amorphous indium gallium zinc oxide with an atomic ratio of In:Ga:Zn = 2:1:2, O atom (of those within 4 Å) whose 1s level changes most at an O vacancy (charge +2) by LAK ΔSCF on r²SCAN geometries (remark: not checked against measurements; a learned potential made the glass; some sites include a lasting rearrangement of the glass) => scatter (1σ) of the core-level O 1s binding-energy shift (over 31 sites) 0.47 eV
amorphous oxide of In and Zn in the atomic ratio 1:5, hydroxyl's O at interstitial H (charge +1) by LAK ΔSCF on r²SCAN geometries (remark: a learned potential made the glass; some sites include a lasting rearrangement of the glass) => scatter (1σ) of the core-level O 1s binding-energy shift (over 27 sites) 0.39 eV